According to HSE06, SrLa₂Ta₂O₃N₄ (space group Cmc2₁) has a calculated band gap of 1.8 eV.
According to HSE06, Na₃Bi₄O₄Cl₇ (space group I4/mmm) has a calculated band gap of 3.2 eV.
According to HSE06, Ca₄Pb₆Si₆O₂₁Cl₂ (space group P6₃/m) has a calculated band gap of 4.5 eV.
At the optB88-vdW level, Ta₂W₃Si₁₀ (space group I4/mmm) shows a calculated band gap of 0.0 eV.
At the HSE06 level, Al₈Ti₃N₁₂ (space group P31m) shows a calculated band gap of 2.1 eV.
At the PBEsol level, K₂Li₂Cu₃Ge₂C₆ (space group P3̄m1) shows a calculated band gap of 0.0 eV.
According to r2SCAN, Cr4AlB4 (space group Immm) has a calculated band gap of 0.0 eV.
At the HSE06 level, YTiRuO₆ (space group Pmn2₁) shows a calculated band gap of 1.7 eV.
According to HSE06, enargite-type Cu₃PS₄ has a calculated band gap of 2.2 eV.
At the evGW0 level, BC2P (space group I-42d) shows a calculated band gap of 2.8 eV.
At the HSE06 level, Li₃Hf₅Co₃Ni₂Ge₅ (space group C2) shows a calculated band gap of 1.3 eV.
At the HSE06 level, TaReSi₄ (space group F222) shows a calculated band gap of 0.0 eV.
At the r2SCAN level, Al₂SnS₄ (space group I4) shows a calculated band gap of 2.4 eV.
At the HSE06 level, CdTa₂O₆ (space group Pnma) shows a calculated band gap of 5.1 eV.
At the TASK level, AuInO2 (space group R-3m) shows a calculated band gap of 1.0 eV.
At the TASK level, K₆NaMg₇H₈F₁₃ (space group Pmm2) shows a calculated band gap of 6.3 eV.
At the r2SCAN level, Hg₃V₂O₆ (space group P1̄) shows a calculated band gap of 1.6 eV.
At the r2SCAN level, Hf₂BN (space group R3̄m) shows a calculated band gap of 0.0 eV.
According to r2SCAN+rVV10, Hg₃As₄O₈ (space group P2/c) has a calculated band gap of 2.4 eV.
According to HSE06, NbTeCl₃OF₄ (space group Cm) has a calculated band gap of 4.9 eV.
According to HSE06, Hg3MoO4 (space group P2/c) has a calculated band gap of 1.5 eV.
According to HSEsol, TmTh2Pt2AgPbSn2 (space group P3m1) (remark: 4f levels left out) has a calculated band gap of 0.6 eV.
At the PBE0 level, LuCdF₅ (space group R3̄) shows a calculated band gap of 7.2 eV.
According to HSE06, RbAsP₂O₇ (space group C2) has a calculated band gap of 6.2 eV.